Simulation summary

Task: estimate the MACE-MPA-0 (machine-learned potential) result for Ti₃TaMn₂ (P4/mmm) (remark: without LO-TO splitting).
Answer: highest optical phonon frequency at Γ 262 cm⁻¹

Q: What does DFT (PBEsol) give for ZrPtIn (F-43m) (remark: without LO-TO splitting)?
A: The highest optical phonon frequency at Γ is 176 cm⁻¹.

Q: What does SevenNet-l3i5 (machine-learned potential) give for AgIn5 (P4/mmm) (remark: without LO-TO splitting)?
A: The highest optical phonon frequency at Γ is 95 cm⁻¹.

Q: What does DFT (PBEsol) give for Sc4RuZn (P4/mmm) (remark: without LO-TO splitting)?
A: The highest optical phonon frequency at Γ is 288 cm⁻¹.

Task: estimate the DFT (PBEsol) result for ordered Sr₃In₀.₅Al₀.₅ (I4/mmm) (remark: without LO-TO splitting).
Answer: highest optical phonon frequency at Γ 163 cm⁻¹

Task: estimate the DFT (PBEsol) result for PtAuCuIn (I4̄m2) (remark: without LO-TO splitting).
Answer: highest optical phonon frequency at Γ 179 cm⁻¹

Q: What does PET-OMat-S (machine-learned potential) give for TiPtGe₂ (Pmc2₁) (remark: without LO-TO splitting)?
A: The highest optical phonon frequency at Γ is 287 cm⁻¹.

Q: What does r2SCAN+D3(BJ) give for PtTeSe₄ (P1̄) (remark: without LO-TO splitting)?
A: The highest optical phonon frequency at Γ is 225 cm⁻¹.